orthorhombic Li$_2$PtH$_3$ [Immm]
functional: r2SCAN
bulk modulus: 52 GPa

Re2B [C2/m]
functional: r2SCAN
bulk modulus: 388 GPa

monoclinic Cu$_4$Ge$_{11}$Te$_{13}$ [Cm]
functional: r2SCAN
bulk modulus: 33 GPa

orthorhombic Y$_3$N$_2$ [Pnma]
functional: r2SCAN
bulk modulus: 109 GPa

hexagonal TaGe$_2$ [P6$_2$22]
functional: r2SCAN
bulk modulus: 163 GPa

ThSe [Fm-3m]
functional: r2SCAN
bulk modulus: 107 GPa
experimental value: bulk modulus 125 GPa

Ti4O5N2 [P-1]
functional: r2SCAN
bulk modulus: 210 GPa

orthorhombic K$_2$TeSe$_2$ [Cmc2$_1$]
functional: r2SCAN+rVV10
bulk modulus: 20 GPa